- L12 LaSn3, neutral La-site vacancy, lanthanum chemical potential at its upper limit: DFT-r2SCAN unrelaxed formation energy E_f 3.33 eV
- cubic Ti4C3N in Pm-3m, cubic, neutral C-site vacancy, carbon chemical potential at its upper limit: DFT-r2SCAN unrelaxed formation energy E_f 1.48 eV, change in net magnetic moment 0.0 μB
- trigonal GeSi7O16 in P3121, trigonal, neutral O-site vacancy, O-rich growth conditions, 6c site at fractional coordinates (0.06, 0.85, 0.28): DFT-r2SCAN unrelaxed formation energy E_f 5.48 eV, change in net magnetic moment 0.0 μB
- strontium fluorapatite (Sr5(PO4)3F), neutral P-site vacancy, phosphorus chemical potential at its upper limit: DFT-r2SCAN unrelaxed formation energy E_f 17.06 eV, change in net magnetic moment 1 μB
- orthorhombic ZrMnSi2 in Pbam, orthorhombic, neutral Si-site vacancy, 4h site at (0.04, 0.62, 0.5), Si-rich conditions: DFT-r2SCAN unrelaxed formation energy E_f 2.20 eV, change in net magnetic moment 0.0 μB
- Ca2MgZnBi4 in I-4m2, neutral Bi vacancy, site 4f at 0 0.5 0.5, Bi-rich: r2SCAN+rVV10 unrelaxed formation energy E_f 0.94 eV
- δ-BiB3O6, neutral Bi-site vacancy, bismuth chemical potential at its upper limit: DFT-r2SCAN unrelaxed formation energy E_f 9.22 eV, change in net magnetic moment 1 μB
- Ti3GaC2 MAX phase, neutral Ga-site vacancy, gallium chemical potential at its upper limit: DFT-r2SCAN unrelaxed formation energy E_f 2.79 eV, change in net magnetic moment 0.0 μB